Calculated properties

r²SCAN with broken-symmetry determinants gives the OV⁰ defect in cubic SiC with one carbon atom in a back position at a strain of (−1, −1, −1)% a singlet–triplet gap (E$_{S}$ − E$_{T}$) of 0.12 eV.

r²SCAN energies of spin-polarised determinants predicts that VV⁰ in 3C-SiC with side Ge and back Ge at (0, +2, −2)% strain has a singlet–triplet gap (E$_{S}$ − E$_{T}$) of 0.17 eV.

r²SCAN with broken-symmetry determinants gives the diamond NV⁻ colour centre a singlet–triplet gap (E$_{S}$ − E$_{T}$) of 0.29 eV.